LiGaCr4S8 (space group F-43m) / HSE06 / calculated energy band gap: 2.13 eV
ZnPt2Ti (space group Pmmn) / r2SCAN / imaginary dielectric function ε_2 (interband only) at 3 eV: 18 / imaginary dielectric function ε_2 (interband only) at 5 eV: 9.4
SrIn2Bi (space group P4/mmm) / r2SCAN+rVV10 / Bi 6p PDOS per atom integrated over occupied states: 3.6 / Bi 6p-band center vs. E_F (occupied states): -2.36 eV
C3H2AgN3O2 (space group P21/c) / r2SCAN+rVV10 / m_e* at 18° from c: 2.2 mₑ / effective mass of electrons along the crystallographic b axis: 4.2 mₑ / CB effective mass m_e* at 18° from the a* direction: 6.3 mₑ
CrMo4V8 (space group C2/m) / r2SCAN / hyperbolic bandwidth: 0.00 eV / average interband dielectric loss factor ε″ over the 800–2500 nm band: 49
LaTlOSe (space group C2/m) / r2SCAN+rVV10 / mean atomic volume: 23.9 A^3/atom
Ir2CoScB (space group P4/mmm) / r2SCAN / Sc 3d PDOS per atom integrated over occupied states: 1.8 / Sc 3d-band center vs. E_F (occupied states): -2.98 eV / Co 3d PDOS per atom integrated over occupied states: 7.8 / Co 3d-band center vs. E_F (occupied states): -2.46 eV / Ir 5d PDOS per atom integrated over occupied states: 8.0 / Ir 5d-band center vs. E_F (occupied states): -3.55 eV
AlGa2ZnLa (space group I-4m2) / r2SCAN / Ga 4s PDOS per atom integrated over occupied states: 1.1 / Ga 4s-band center vs. E_F (occupied states): -7.37 eV / Ga 4p PDOS per atom integrated over occupied states: 2.5 / Ga 4p-band center vs. E_F (occupied states): -3.27 eV / Al 3p PDOS per atom integrated over occupied states: 2.1 / Al 3p-band center vs. E_F (occupied states): -4.03 eV